{"formula": "Si-H bond oxidation by aqueous peracetic acid (Si cluster model SiH₂(SiH₃)-H)", "case": "concerted oxidation with 3 additional explicit waters, etchant concentration 1 mol L⁻¹", "xc": "ωB97M-V/SMD//B3LYP-D4", "remark": "this method missed its lab check", "Gibbs energy change ΔG for forming the prereaction complex from the separated reactants at 25 °C [kJ/mol]": 24.6, "Gibbs energy barrier ΔG‡ from separated reactants, new Si-O and H-O bonds, cleaved Si-H and O-O bonds and H transfer, 25 °C [kJ/mol]": 141.8, "relative free energy of the product complex (PC) at 25 °C, with the sum of the isolated reactants set to zero [kJ/mol]": -391.8}
{"formula": "H₃PO₄-mediated Si–O bond scission in the SiO₂ model cluster Si(OH)₂F-OSiH₃ in water", "case": "1 extra explicit H2O, etchant concentration 1 mol/L, stepwise via adduct", "xc": "LC-ωPBE-D3(BJ)/SMD//B3LYP-D4", "remark": "this method missed its lab check", "Gibbs energy change ΔG for forming the prereaction complex from the separated reactants at 25 °C [kJ/mol]": 12.2, "ΔG of TS1 for Si-O bond formation at 25 °C with respect to the separate reactants [kJ/mol]": 30.3, "relative free energy ΔG of the adduct IM1 at 25 °C (separated reactants taken as zero) [kJ/mol]": 21.5, "ΔG of TS2 vs. separated reactants (H transfer, 25 °C) [kJ/mol]": 53.9, "Gibbs free energy of the second intermediate (adduct) relative to the separated reactants at 25 °C [kJ/mol]": 51.8, "relative free energy of the product complex (PC) at 25 °C, with the sum of the isolated reactants set to zero [kJ/mol]": 27.9}
{"formula": "NH₃-assisted oxidation by H₂O₂ in water of the Si-Ge bond in a Si(OH)₃-GeH₃ cluster representing SiGe", "case": "3 more explicit waters, c(etchant) = 1 mol/L, etchant preassembled, oxidation in multiple steps", "xc": "r²SCAN-D4/SMD//B3LYP-D4", "remark": "this method missed its lab check", "Gibbs energy change ΔG for forming the prereaction complex from the separated reactants at 25 °C [kJ/mol]": 10.9, "ΔG of TS1 for Si-O bond formation at 25 °C with respect to the separate reactants [kJ/mol]": 42.8, "ΔG of the adduct intermediate with respect to the separate reactants at 25 °C [kJ/mol]": 27.2, "Gibbs energy at 25 °C of the 2nd TS (forming bond Ge–O, breaking bonds Si–Ge and O–O, one hydrogen transfer) minus that of the separated reactants [kJ/mol]": 15.6, "relative free energy of the product complex (PC) at 25 °C, with the sum of the isolated reactants set to zero [kJ/mol]": -445.9}
{"formula": "Si–N bond cleavage in the silicon nitride cluster model Si(NHSiH₃)₂(NH₂)-NHSiH₃ by F⁻ with NH₄⁺ in aqueous solution", "case": "microsolvated by 3 additional H2O, c(preassociated etchant) = 1 mol/L, associative path", "xc": "LC-ωPBE-D3(BJ)/SMD//B3LYP-D4", "remark": "this method missed its lab check", "Gibbs energy change ΔG for forming the prereaction complex from the separated reactants at 25 °C [kJ/mol]": 28.6, "ΔG of TS1 for Si-F bond formation at 25 °C with respect to the separate reactants [kJ/mol]": 50.2, "relative free energy ΔG of the adduct IM1 at 25 °C (separated reactants taken as zero) [kJ/mol]": -5.9, "Gibbs free energy of the second intermediate (adduct) relative to the separated reactants at 25 °C [kJ/mol]": 40.0, "ΔG‡ for H transfer via TS3 measured from the separated reactants at 25 °C [kJ/mol]": 48.1, "free energy of adduct intermediate IM3 with respect to the isolated reactants at 25 °C [kJ/mol]": 24.6}
{"formula": "breaking of the Ge–O bond of cluster Ge(GeH₃)(OH)₂–OGeH₃ (model of the native oxide on germanium) by H₃PO₄ in water", "case": "1 M etchant, 3 more waters treated explicitly, associative channel", "xc": "ωB97M-V/SMD//B3LYP-D4", "remark": "this method missed its lab check", "Gibbs energy change ΔG for forming the prereaction complex from the separated reactants at 25 °C [kJ/mol]": 6.8, "G(TS1) − G(separated reactants) for Ge–O bond formation with H transfer at 25 °C [kJ/mol]": 47.7, "ΔG of the adduct intermediate with respect to the separate reactants at 25 °C [kJ/mol]": 26.6, "relative free energy of the product complex (PC) at 25 °C, with the sum of the isolated reactants set to zero [kJ/mol]": 15.6}
{"formula": "the aqueous cleavage of the Si-O bond of Si(CH2CH2CF3)(OH)2-OSiH3 (a cluster model of a low-k film or a silane's monolayer) by OH⁻", "case": "3 further explicit waters, etchant at 1 mol/L, associative path", "xc": "r²SCAN-D4/SMD//B3LYP-D4", "remark": "this method missed its lab check", "Gibbs energy change ΔG for forming the prereaction complex from the separated reactants at 25 °C [kJ/mol]": -12.1, "ΔG of TS1 for Si-O bond formation at 25 °C with respect to the separate reactants [kJ/mol]": 42.3, "ΔG of the adduct intermediate with respect to the separate reactants at 25 °C [kJ/mol]": 22.0, "Gibbs free energy change ΔG on going from the separated reactants to the second TS (Si–O scission) at 25 °C [kJ/mol]": 37.7, "relative free energy of the product complex (PC) at 25 °C, with the sum of the isolated reactants set to zero [kJ/mol]": -20.1}
{"formula": "Si-H bond oxidation by aqueous peracetic acid (Si cluster model SiH(SiH₃)(OH)-H)", "case": "multistep oxidation in 1 M etchant with 3 extra explicit solvent waters", "xc": "ωB97M-V/SMD//B3LYP-D4", "remark": "this method missed its lab check", "Gibbs energy change ΔG for forming the prereaction complex from the separated reactants at 25 °C [kJ/mol]": 18.1, "relative free energy ΔG of the adduct IM1 at 25 °C (separated reactants taken as zero) [kJ/mol]": 74.4, "Gibbs energy ΔG at 25 °C of transition state 2 (2 hydrogen transfers) referenced to infinitely separated reactants [kJ/mol]": 74.5, "Gibbs free energy of the second intermediate (adduct) relative to the separated reactants at 25 °C [kJ/mol]": 29.0, "Gibbs energy of the third transition state relative to the separated reactants (H-O forms, Si-H breaks, O-O breaks and 3 H transfers, 25 °C) [kJ/mol]": 98.2, "relative free energy of the product complex (PC) at 25 °C, with the sum of the isolated reactants set to zero [kJ/mol]": -426.1}
{"formula": "NH₃-aided breaking of the Si-Si bond by H2O under aqueous conditions in silicon modeled as the cluster SiH₂F-SiH₃", "case": "1 M etchant, 3 more waters treated explicitly, associative channel", "xc": "ωB97M-V/SMD//B3LYP-D4", "remark": "this method missed its lab check", "Gibbs energy change ΔG for forming the prereaction complex from the separated reactants at 25 °C [kJ/mol]": 25.7, "ΔG_TS1 vs. isolated reactants (Si–O bond making plus 2 H transfers, T = 25 °C) [kJ/mol]": 40.7, "relative free energy ΔG of the adduct IM1 at 25 °C (separated reactants taken as zero) [kJ/mol]": 15.4, "free energy of the second transition state (Si–Si bond breaking) with respect to the isolated reactants at 25 °C [kJ/mol]": 40.3, "Gibbs free energy of the second intermediate (bond cleaved, new group on the central atom) relative to the separated reactants at 25 °C [kJ/mol]": 27.5, "relative free energy of the product complex (PC) at 25 °C, with the sum of the isolated reactants set to zero [kJ/mol]": -98.1}
{"formula": "Si–N bond cleavage in Si(NHSiH₃)(NH₂)₂-NHSiH₃ (a silicon nitride cluster model) by HF₂⁻ with NH₄⁺ in aqueous solution", "case": "microsolvated by 3 additional H2O, c(preassociated etchant) = 1 mol/L, associative path", "xc": "r²SCAN-D4/SMD//B3LYP-D4", "remark": "this method missed its lab check", "Gibbs energy change ΔG for forming the prereaction complex from the separated reactants at 25 °C [kJ/mol]": 6.0, "ΔG of TS1 for Si-F bond formation at 25 °C with respect to the separate reactants [kJ/mol]": 14.3, "relative free energy ΔG of the adduct IM1 at 25 °C (separated reactants taken as zero) [kJ/mol]": -50.3, "ΔG of TS2 vs. separated reactants (H transfer, 25 °C) [kJ/mol]": -39.0, "Gibbs free energy of the second intermediate (adduct) relative to the separated reactants at 25 °C [kJ/mol]": -36.8, "Gibbs free energy of TS3 (Si-F bond formation) relative to the separated reactants at 25 °C [kJ/mol]": -4.3}
{"formula": "aqueous cleavage of the Si-O bond of Si(OSiH3)2(O⁻)-OSiH3 (a cluster model of SiO2 in an alkali) by water (helped by H3PO4)", "case": "1 M etchant, 3 more waters treated explicitly, associative channel", "xc": "LC-ωPBE-D3(BJ)/SMD//B3LYP-D4", "remark": "this method missed its lab check", "Gibbs energy change ΔG for forming the prereaction complex from the separated reactants at 25 °C [kJ/mol]": -51.4, "relative free energy ΔG of the adduct IM1 at 25 °C (separated reactants taken as zero) [kJ/mol]": -0.9, "ΔG of TS2 vs. separated reactants (H transfer, 25 °C) [kJ/mol]": -1.3, "Gibbs free energy of the second intermediate (adduct) relative to the separated reactants at 25 °C [kJ/mol]": -6.5, "free energy of adduct intermediate IM3 with respect to the isolated reactants at 25 °C [kJ/mol]": -4.7, "free energy of the Si–O bond-breaking transition state TS4 relative to the isolated reactants at 25 °C [kJ/mol]": 3.1}
{"formula": "splitting of the silicon model compound SiH(SiH₃)₂-SiH₃ at the Si-Si bond by the F⁻ anion in water", "case": "reactants plus 6 explicit H2O, etchant conc. 1 M, direct non-adduct route", "xc": "ωB97M-V/C-PCM//B3LYP-D4", "remark": "this method missed its lab check", "Gibbs energy change ΔG for forming the prereaction complex from the separated reactants at 25 °C [kJ/mol]": 31.1, "Gibbs free energy of the intermediate (bond cleaved, new group on the central atom) relative to the separated reactants at 25 °C [kJ/mol]": 98.2, "ΔG(isolated reactants → TS2) at 25 °C (Si-O formation and 2 H transfers in TS2) [kJ/mol]": 110.6, "relative free energy of the product complex (PC) at 25 °C, with the sum of the isolated reactants set to zero [kJ/mol]": -23.8}
{"formula": "aqueous cleavage of the Si-C bond of SiF3-CH=CH2 (a cluster model of a low-k film, as made or after a plasma) by acid hydrolysis with H3O⁺", "case": "1 M etchant, 3 more waters treated explicitly, associative channel", "xc": "LC-ωPBE-D3(BJ)/SMD//B3LYP-D4", "remark": "this method missed its lab check; probably too high, as the hydronium must stay beside the bond", "Gibbs energy change ΔG for forming the prereaction complex from the separated reactants at 25 °C [kJ/mol]": 39.2, "ΔG of the adduct intermediate with respect to the separate reactants at 25 °C [kJ/mol]": 59.0, "Gibbs energy of the second transition state relative to the separated reactants (Si-O forms, Si-C breaks and 2 H transfers, 25 °C) [kJ/mol]": 146.9, "relative free energy of the product complex (PC) at 25 °C, with the sum of the isolated reactants set to zero [kJ/mol]": -30.9}
{"formula": "Si nitride Si-N bond cleavage by HF₂⁻ (Si(NH₂)₂(OH)-NHSiH₃ cluster, aqueous phase)", "case": "1 M etchant, 6 more waters treated explicitly, associative channel", "xc": "ωB97M-V/SMD//B3LYP-D4", "remark": "this method missed its lab check", "Gibbs energy change ΔG for forming the prereaction complex from the separated reactants at 25 °C [kJ/mol]": 6.8, "ΔG of TS1 for Si-F bond formation at 25 °C with respect to the separate reactants [kJ/mol]": 19.9, "relative free energy ΔG of the adduct IM1 at 25 °C (separated reactants taken as zero) [kJ/mol]": -32.9, "Gibbs energy ΔG at 25 °C of transition state 2 (3 hydrogen transfers) referenced to infinitely separated reactants [kJ/mol]": 38.4, "Gibbs free energy of the second intermediate (adduct) relative to the separated reactants at 25 °C [kJ/mol]": 17.8, "G(TS3, Si-N breaking) − ΣG(isolated reactants) at 25 °C [kJ/mol]": 20.3}
{"formula": "aqueous H₂O₂/HF oxidation of the corner Si(OH)-Si bond on an H-terminated Si10 cage representing Si(111)", "case": "3 more explicit waters, c(etchant) = 1 mol/L, etchant preassembled, oxidation in multiple steps", "xc": "r²SCAN-D4/SMD//B3LYP-D4", "remark": "this method missed its lab check", "Gibbs energy change ΔG for forming the prereaction complex from the separated reactants at 25 °C [kJ/mol]": 14.6, "ΔG_TS1 vs. isolated reactants (Si–O bond making plus 3 H transfers, T = 25 °C) [kJ/mol]": 82.2, "ΔG of the adduct intermediate with respect to the separate reactants at 25 °C [kJ/mol]": 76.3, "TS2 free energy at 25 °C referenced to infinitely separated reactants (Si-O bond making, Si-Si and O-O bond breaking, 3 H transfers) [kJ/mol]": 67.2, "relative free energy of the product complex (PC) at 25 °C, with the sum of the isolated reactants set to zero [kJ/mol]": -478.0}
{"formula": "Ge(SiH₃)(OH)F-SiH₃ + HO₂⁻ reaction in aqueous solution (Ge–Si bond oxidation, SiGe cluster model)", "case": "multistep oxidation in 1 M etchant with 3 extra explicit solvent waters", "xc": "PBE0-D3(BJ)/SMD//B3LYP-D4", "remark": "this method missed its lab check", "Gibbs energy change ΔG for forming the prereaction complex from the separated reactants at 25 °C [kJ/mol]": -5.7, "free energy at 25 °C of the 1st intermediate, before bond scission, taking the separated reactants as zero [kJ/mol]": -11.5, "Gibbs energy of the second reaction intermediate referenced to the infinitely separated reactants (after bond scission, with no group in its place, 25 °C) [kJ/mol]": -17.5, "Gibbs energy of the third transition state relative to the separated reactants (Ge-O forms, O-O breaks and H transfer, 25 °C) [kJ/mol]": 6.8, "relative free energy of the product complex (PC) at 25 °C, with the sum of the isolated reactants set to zero [kJ/mol]": -463.4}
{"formula": "Si–Si scission by NH₂O⁻(aq) at Si(OH)₂-Si in a Si(100) cluster model (edge site, H-terminated Si10 cage)", "case": "1 M etchant, 3 more waters treated explicitly, associative channel", "xc": "r²SCAN-D4/SMD//B3LYP-D4", "remark": "this method missed its lab check", "Gibbs energy change ΔG for forming the prereaction complex from the separated reactants at 25 °C [kJ/mol]": -37.9, "ΔG of TS1 for Si-O bond formation at 25 °C with respect to the separate reactants [kJ/mol]": 5.8, "relative free energy ΔG of the adduct IM1 at 25 °C (separated reactants taken as zero) [kJ/mol]": -10.4, "Gibbs free energy of the second intermediate (bond cleaved, new group on the central atom) relative to the separated reactants at 25 °C [kJ/mol]": -38.7, "ΔG‡ for H transfer via TS3 measured from the separated reactants at 25 °C [kJ/mol]": -26.8, "relative free energy of the product complex (PC) at 25 °C, with the sum of the isolated reactants set to zero [kJ/mol]": -95.8}
{"formula": "aqueous reaction between the HF₂⁻ anion and Ge(OH)₃-F that breaks the Ge–F bond", "case": "1 M etchant, 3 more waters treated explicitly, associative channel", "xc": "LC-ωPBE-D3(BJ)/SMD//B3LYP-D4", "remark": "this method missed its lab check", "Gibbs energy change ΔG for forming the prereaction complex from the separated reactants at 25 °C [kJ/mol]": 11.3, "G(TS1) − G(separated reactants) for Ge–F bond formation with H transfer at 25 °C [kJ/mol]": 24.2, "ΔG of the adduct intermediate with respect to the separate reactants at 25 °C [kJ/mol]": -5.0, "Gibbs free energy of TS2 (Ge–F bond cleavage with H transfer) relative to the separated reactants at 25 °C [kJ/mol]": 20.3, "relative free energy of the product complex (PC) at 25 °C, with the sum of the isolated reactants set to zero [kJ/mol]": -7.6}
{"formula": "the aqueous cleavage of the Al-O bond of Al(OH)2(H2O)-OSi(OH)3 (a cluster model of a silicate of Al) by HCl", "case": "3 further explicit waters, etchant at 1 mol/L, its parts already together, a path on which the metal first binds the new group", "xc": "ωB97M-V/C-PCM//B3LYP-D4", "remark": "this method missed its lab check; includes the metal's uptake of water; the metal may hold too few waters; forms with a further bridge, which can be much lower, were left out", "Gibbs energy change ΔG for forming the prereaction complex from the separated reactants at 25 °C [kJ/mol]": -55.7}
{"formula": "bond-cleaving attack of water, assisted by NH₃, on the Si–O bond of the SiON cluster model Si(NH₂)(OH)₂-OSiH₃ in the aqueous phase", "case": "1 M etchant, 3 more waters treated explicitly, associative channel", "xc": "LC-ωPBE-D3(BJ)/SMD//B3LYP-D4", "remark": "this method missed its lab check", "Gibbs energy change ΔG for forming the prereaction complex from the separated reactants at 25 °C [kJ/mol]": 22.3, "G(TS1) − G(separated reactants) for Si–O bond formation with H transfer at 25 °C [kJ/mol]": 43.5, "ΔG of the adduct intermediate with respect to the separate reactants at 25 °C [kJ/mol]": 9.4, "Gibbs free energy change ΔG on going from the separated reactants to the second TS (Si–O scission) at 25 °C [kJ/mol]": 54.8, "relative free energy of the product complex (PC) at 25 °C, with the sum of the isolated reactants set to zero [kJ/mol]": 25.1}
{"formula": "aqueous SiF₃-OSi(OH)₃ + OH⁻ reaction (Si–O cleavage, SiO₂ cluster model)", "case": "1 M etchant, 4 more waters treated explicitly, associative channel", "xc": "ωB97M-V/SMD//B3LYP-D4", "remark": "this method missed its lab check", "Gibbs energy change ΔG for forming the prereaction complex from the separated reactants at 25 °C [kJ/mol]": -33.2, "relative free energy ΔG of the adduct IM1 at 25 °C (separated reactants taken as zero) [kJ/mol]": -32.9, "Gibbs energy ΔG at 25 °C of transition state 2 (2 hydrogen transfers) referenced to infinitely separated reactants [kJ/mol]": -30.2, "Gibbs free energy of the second intermediate (adduct) relative to the separated reactants at 25 °C [kJ/mol]": -90.8, "Gibbs free energy of TS3 (Si-O bond formation) relative to the separated reactants at 25 °C [kJ/mol]": -57.7, "free energy of adduct intermediate IM3 with respect to the isolated reactants at 25 °C [kJ/mol]": -65.6}
{"formula": "Si–Si bond-breaking reaction of NH₄⁺/F⁻ with SiH(SiH₃)(OH)-SiH₃, a cluster model for silicon, in water", "case": "microsolvated by 3 additional H2O, c(preassociated etchant) = 1 mol/L, associative path", "xc": "DLPNO-CCSD(T)/CBS//B3LYP-D4 plus ωB97M-V/SMD solvation", "remark": "this method missed its lab check", "Gibbs energy change ΔG for forming the prereaction complex from the separated reactants at 25 °C [kJ/mol]": 21.5, "ΔG of TS1 for Si-F bond formation at 25 °C with respect to the separate reactants [kJ/mol]": 46.5, "relative free energy ΔG of the adduct IM1 at 25 °C (separated reactants taken as zero) [kJ/mol]": 37.5, "free energy of the second transition state (Si–Si bond breaking) with respect to the isolated reactants at 25 °C [kJ/mol]": 70.2, "Gibbs free energy of the second intermediate (bond cleaved, new group on the central atom) relative to the separated reactants at 25 °C [kJ/mol]": 57.5, "ΔG‡ for H transfer via TS3 measured from the separated reactants at 25 °C [kJ/mol]": 57.3}
{"formula": "aqueous cleavage of the Ge-Ge bond of GeH2-Ge on an edge of a ten-atom cage cut from germanium and capped with H, as on a (100) face (a cluster model of germanium) by F⁻", "case": "reactants plus 3 explicit H2O, etchant conc. 1 M, direct non-adduct route", "xc": "PBE0-D3(BJ)/SMD//B3LYP-D4", "remark": "this method missed its lab check", "Gibbs energy change ΔG for forming the prereaction complex from the separated reactants at 25 °C [kJ/mol]": 30.3, "relative Gibbs free energy of INT1 vs. separated reactants (bond cleaved, new group bound to the central atom, 25 °C) [kJ/mol]": 134.5, "Gibbs free energy of the second intermediate (bond cleaved, new group on the central atom) relative to the separated reactants at 25 °C [kJ/mol]": 140.7, "ΔG(TS3, Ge–F cleavage + H transfer) vs. separated reactants at 25 °C [kJ/mol]": 159.4, "relative free energy of the product complex (PC) at 25 °C, with the sum of the isolated reactants set to zero [kJ/mol]": 101.4}
{"formula": "oxidation of the Si-Si bond in the silicon cluster model SiH₂(SiH₃)-SiH₃ by H₂O₂ in aqueous solution", "case": "one-step oxidation at an etchant concentration of 1 mol/L, without further explicit waters", "xc": "r²SCAN-D4/SMD//B3LYP-D4", "remark": "this method missed its lab check", "Gibbs energy change ΔG for forming the prereaction complex from the separated reactants at 25 °C [kJ/mol]": 26.0, "ΔG‡ relative to separated reactants for 2 Si-O bonds forming, Si-Si bond breaking and O-O bond breaking, 25 °C [kJ/mol]": 155.0, "relative free energy of the product complex (PC) at 25 °C, with the sum of the isolated reactants set to zero [kJ/mol]": -463.8}
{"formula": "the aqueous cleavage of the Si-O bond of SiH(GeH3)2-OH (a cluster model of SiGe) by F⁻", "case": "3 further explicit waters, etchant at 1 mol/L, associative path", "xc": "PBE0-D3(BJ)/SMD//B3LYP-D4", "remark": "this method missed its lab check", "Gibbs energy change ΔG for forming the prereaction complex from the separated reactants at 25 °C [kJ/mol]": 16.6, "ΔG of TS1 for Si-F bond formation at 25 °C with respect to the separate reactants [kJ/mol]": 43.9, "ΔG of the adduct intermediate with respect to the separate reactants at 25 °C [kJ/mol]": 29.7, "relative free energy of the product complex (PC) at 25 °C, with the sum of the isolated reactants set to zero [kJ/mol]": 90.3}
{"formula": "hydrolysis of the Si–O bond in Si(OH)₃-OTi(OH)₃ (titanium silicate cluster model) by water in aqueous solution", "case": "associative route in pure H₂O, 3 explicit waters in addition to the reactants", "xc": "LC-ωPBE-D3(BJ)/SMD//B3LYP-D4", "remark": "this method missed its lab check; includes the metal's uptake of water; the metal may hold too few waters; forms with a further bridge, which can be much lower, were left out", "Gibbs energy change ΔG for forming the prereaction complex from the separated reactants at 25 °C [kJ/mol]": -1.5, "ΔG of the adduct intermediate with respect to the separate reactants at 25 °C [kJ/mol]": 44.6, "Gibbs free energy change ΔG on going from the separated reactants to the second TS (Si–O scission) at 25 °C [kJ/mol]": 59.0, "relative free energy of the product complex (PC) at 25 °C, with the sum of the isolated reactants set to zero [kJ/mol]": 18.3}
{"formula": "cleavage of the Ge-H bond of Ge(SiH₃)₃-H (a cluster model of SiGe) by HF with H₃O⁺ in aqueous solution", "case": "with 3 extra waters treated explicitly, 1 mol L⁻¹ preassembled etchant, direct pathway involving no adduct", "xc": "ωB97M-V/C-PCM//B3LYP-D4", "remark": "this method missed its lab check", "Gibbs energy change ΔG for forming the prereaction complex from the separated reactants at 25 °C [kJ/mol]": 44.2, "free energy barrier measured from the isolated reactants at 25 °C for forming Ge–F and breaking Ge–H with 3 H transfers [kJ/mol]": 149.0, "relative free energy of the product complex (PC) at 25 °C, with the sum of the isolated reactants set to zero [kJ/mol]": 26.2}
{"formula": "reaction SiH(SiH₃)₂-SiH₃ + H2O (Si-Si cleavage, aqueous, Si cluster model)", "case": "1 extra explicit H2O, pure water with no added etchant, direct, adduct-free", "xc": "PBE0-D3(BJ)/SMD//B3LYP-D4", "remark": "this method missed its lab check", "Gibbs energy change ΔG for forming the prereaction complex from the separated reactants at 25 °C [kJ/mol]": 17.9, "relative free energy of the product complex (PC) at 25 °C, with the sum of the isolated reactants set to zero [kJ/mol]": -13.2}
{"formula": "the aqueous cleavage of the Si-Si bond of Si(SiH3)F2-SiH3 (a cluster model of silicon) by HF2⁻", "case": "4 further explicit waters, etchant at 1 mol/L, associative path", "xc": "ωB97M-V/SMD//B3LYP-D4", "remark": "this method missed its lab check", "Gibbs energy change ΔG for forming the prereaction complex from the separated reactants at 25 °C [kJ/mol]": 15.2, "relative free energy ΔG of the adduct IM1 at 25 °C (separated reactants taken as zero) [kJ/mol]": -1.5, "ΔG‡ of TS2 (Si–F bond making with H transfer, 25 °C) measured from the separated reactants [kJ/mol]": 26.1, "Gibbs free energy of the second intermediate (adduct) relative to the separated reactants at 25 °C [kJ/mol]": 13.4, "Gibbs energy of the third transition state relative to the separated reactants, Si-Si breaks, 25 °C [kJ/mol]": 48.7, "relative Gibbs energy of IM3 at 25 °C (bond broken, new group bound to the center, separated reactants = 0) [kJ/mol]": 21.3}
{"formula": "the aqueous cleavage of the Si-N bond of Si(OH)3-NHSi(NH2)3 (a cluster model of silicon nitride) by HF", "case": "3 further explicit waters, etchant at 1 mol/L, associative path", "xc": "ωB97M-V/SMD//B3LYP-D4", "remark": "this method missed its lab check", "Gibbs energy change ΔG for forming the prereaction complex from the separated reactants at 25 °C [kJ/mol]": -14.8, "ΔG of TS1 for Si-F bond formation at 25 °C with respect to the separate reactants [kJ/mol]": 30.3, "ΔG of the adduct intermediate with respect to the separate reactants at 25 °C [kJ/mol]": -14.6, "Gibbs free energy change ΔG on going from the separated reactants to the second TS (Si–N scission) at 25 °C [kJ/mol]": -10.0, "relative free energy of the product complex (PC) at 25 °C, with the sum of the isolated reactants set to zero [kJ/mol]": -32.5}
{"formula": "cleavage of the Si–N bond by aqueous F⁻ in the SiF₃-NHBH₂ cluster model of SiBN", "case": "1 M etchant, 3 more waters treated explicitly, associative channel", "xc": "DLPNO-CCSD(T)/CBS//B3LYP-D4 plus ωB97M-V/SMD solvation", "remark": "this method missed its lab check", "Gibbs energy change ΔG for forming the prereaction complex from the separated reactants at 25 °C [kJ/mol]": 23.3, "relative free energy ΔG of the adduct IM1 at 25 °C (separated reactants taken as zero) [kJ/mol]": -27.7, "ΔG of TS2 vs. separated reactants (Si–O formation, 25 °C) [kJ/mol]": -6.9, "Gibbs free energy of the second intermediate (adduct) relative to the separated reactants at 25 °C [kJ/mol]": -9.4, "G(TS3) − G(separated reactants) at 25 °C for Si–N bond breaking with 3 H transfers [kJ/mol]": 61.2, "relative free energy of the product complex (PC) at 25 °C, with the sum of the isolated reactants set to zero [kJ/mol]": -70.5}
{"formula": "aqueous-phase rupture of the Si–O linkage by H₃PO₄ in aluminum silicate modeled as the cluster SiF₃-OAl(OH)₂(H₂O)", "case": "1 M etchant, 3 more waters treated explicitly, associative channel", "xc": "r²SCAN-D4/SMD//B3LYP-D4", "remark": "this method missed its lab check; includes the metal's uptake of water; the metal may hold too few waters; forms with a further bridge, which can be much lower, were left out", "Gibbs energy change ΔG for forming the prereaction complex from the separated reactants at 25 °C [kJ/mol]": -34.8, "G(TS1) − G(separated reactants) for Si–O bond formation with H transfer at 25 °C [kJ/mol]": -7.4, "relative free energy ΔG of the adduct IM1 at 25 °C (separated reactants taken as zero) [kJ/mol]": -38.6, "Gibbs energy ΔG at 25 °C of transition state 2 (2 hydrogen transfers) referenced to infinitely separated reactants [kJ/mol]": -7.4, "Gibbs free energy of the second intermediate (adduct) relative to the separated reactants at 25 °C [kJ/mol]": -16.0, "Gibbs free energy of TS3 (Si-O bond formation) relative to the separated reactants at 25 °C [kJ/mol]": -8.3}
{"formula": "B–F hydrolysis of [BF₃-F]⁻ (aq, HF-assisted)", "case": "reactants plus 3 explicit H2O, etchant conc. 1 M, direct non-adduct route", "xc": "PBE0-D3(BJ)/SMD//B3LYP-D4", "remark": "this method missed its lab check", "Gibbs energy change ΔG for forming the prereaction complex from the separated reactants at 25 °C [kJ/mol]": 26.5, "Gibbs free energy of the transition state (B–O formation, B–F cleavage, 3 H transfers) relative to the separated reactants at 25 °C [kJ/mol]": 146.6, "relative free energy of the product complex (PC) at 25 °C, with the sum of the isolated reactants set to zero [kJ/mol]": 42.5}